Simulation summary

PBEsol run on vanadium ditelluride (VTe2), ultrathin sheet finished: magnetization M = 0.32 μB/atom
optB88-vdW run on CoNi2Pt in P2/m finished: magnetization M = 0.82 μB/atom
PBEsol run on NiCO3 in R-3c, -1% uniaxial strain along [11-20] finished: magnetization M = 0.00 μB/atom
r2SCAN run on NiCsSO4 in Pnma finished: magnetization M = 0.14 μB/atom
r2SCAN run on NiCo2Fe3 in Cmmm finished: magnetization M = 2.24 μB/atom
PBE run on MnSe in P63/mmc, +1% biaxial strain in the (10-10) plane finished: magnetization M = 0.00 μB/atom
PBE run on Ni2CoFeB4 in Cm finished: magnetization M = 0.16 μB/atom
PBE run on Cr2TaNbO8 in Imm2 finished: magnetization M = 0.50 μB/atom